Simulation summary

Within scalar-relativistic r2SCAN, a pair of neutral Rb and Ru atoms in vacuum (lowest-energy electronic solution found) is found to have a HOMO energy at 2.2 Å of -2.86 eV, a HOMO energy at 2.4 Å of -2.42 eV and a HOMO energy at 2.6 Å of -3.22 eV.